At the transition-state theory on optB88-vdW//r2SCAN+rVV10 level, the reaction [C2H4S2]H* + HfCl4 → [C2H4S2]HfCl3* + HCl at a full inhibitor layer of 1,2-ethanedithiol (bound by ethanedithiol → C2H5S2* + ½ H2; 6.1 per nm²) on clean Cu(111) (1.48 nm² periodic slab, gas held at 10 Pa) (remark: not checked against measurements; an unconfirmed saddle; with estimated vibrations) shows an Arrhenius parameter Ea for the rate constant from the adsorbed state at 250 °C of 0.86 eV, a base-10 logarithm of the unimolecular rate constant from the adsorbed state in s⁻¹ at 250 °C of 4.8, a log10 kr (reverse reaction, kr in s⁻¹) at 250 °C of 10.5 and a log10 of the reaction probability at 250 °C of -4.8.
According to ωB97M-V//r2SCAN+rVV10, HfCl4 adsorbed on a full inhibitor layer of 1-hexyne (bound by BuCCH + OH* → C6H9* + H2O; 5.0 per nm²) on amorphous HfO2 film surface with an areal OH density of 6.7/nm² (1.19 nm² supercell) (remark: not checked against measurements; one patch of a glass that a learned potential made) has an adsorption energy of the intact molecule, negative when bound of -0.51 eV.